When a surface Mo atom (bonded to 10 Mo, and to Cl of the adsorbate; 0.1 Å above the adsorbate-free surface's top heavy atom) beside intact adsorbed SiMe3Cl on bare Mo(110) (coverage 0.89 per nm²) is calculated with r2SCAN on r2SCAN+rVV10 geometries (remark: at best metastable, as a reacted form is lower), the Mo Bader charge (ground state) is 0.09 e and the Q<sub>Bader</sub> of Mo (final state, incl. core-hole charge) is -0.33 e.